Simulation summary

HSE06 + one-dimensional multiphonon theory gives Os<sub>Si</sub> in β-Si<sub>3</sub>N<sub>4</sub> (net spin 2 μB at charge +2 and 1 μB at charge +1) (remark: the spin is unsure; such values missed their lab check badly, and real capture can be far faster) a hole-capture cross section of the +1 charge state at 300 K, direct multiphonon process of 1.2e-20 cm², a hole-capture cross section of the +1 charge state at 150 K, direct multiphonon process of 8.4e-22 cm², a hole-capture cross section of the +1 charge state at 450 K, direct multiphonon process of 4.1e-20 cm², a hole capture coefficient C<sub>p</sub> at 300 K by direct multiphonon capture, initial charge state +1 of 1.4e-13 cm³/s and an E<sub>a</sub>(σ<sub>p</sub>) near 300 K, q = +1 before capture of 0.09 eV.